Computed values

When LaHg2 (P6/mmm) is calculated with r2SCAN+D4, the maximum atomic magnetic moment μ_max is 0.13 μ_B, the magnetization is 0.04 T, the magnitude of the spin polarisation P at the Fermi energy is 25 % and the E(lowest non-FM order) − E(FM) is 8 meV per magnetic atom.
When Y5Al (C2/m) is calculated with r2SCAN+rVV10, the maximum atomic magnetic moment μ_max is 0.30 μ_B, the magnetization is 0.00 T, the magnitude of the spin polarisation P at the Fermi energy is 0.00 % and the E(lowest non-FM order) − E(FM) is -24 meV per magnetic atom.
We ran r2SCAN+rVV10 on Ti4CrBi2 (I4/mcm) (remark: the magnetic order is undecided) and found that its maximum atomic magnetic moment μ_max is 0.94 μ_B, its magnetization is 0.02 T, its magnitude of the spin polarisation P at the Fermi energy is 26 % and its E(lowest non-FM order) − E(FM) is 3 meV per magnetic atom.
When Sc2Zn3 (Cmcm) is calculated with r2SCAN (remark: the magnetic order is undecided), the maximum atomic magnetic moment μ_max is 0.24 μ_B, the magnetization is 0.00 T, the magnitude of the spin polarisation P at the Fermi energy is 0.00 % and the E(lowest non-FM order) − E(FM) is -2 meV per magnetic atom.
When ZrVAs (I4/mmm) is calculated with r2SCAN, the maximum atomic magnetic moment μ_max is 1.15 μ_B, the magnetization is 0.00 T, the magnitude of the spin polarisation P at the Fermi energy is 0.00 % and the E(lowest non-FM order) − E(FM) is -34 meV per magnetic atom.
When LiAcBi (P-6m2) is calculated with r2SCAN+rVV10, the maximum atomic magnetic moment μ_max is 0.25 μ_B, the magnetization is 0.12 T and the magnitude of the spin polarisation P at the Fermi energy is 43 %.
We ran r2SCAN on CaCu3Mn2Ru2O12 (Pn-3) (remark: the magnetic order is undecided) and found that its maximum atomic magnetic moment μ_max is 2.75 μ_B, its magnetization is 0.30 T, its magnitude of the spin polarisation P at the Fermi energy is 100 % and its E(lowest non-FM order) − E(FM) is -21 meV per magnetic atom.
When Ag2CuFeO4 (C2/m) is calculated with r2SCAN+U, the maximum atomic magnetic moment μ_max is 3.78 μ_B, the magnetization is 0.07 T, the magnitude of the spin polarisation P at the Fermi energy is 56 % and the E(lowest non-FM order) − E(FM) is -14 meV per magnetic atom.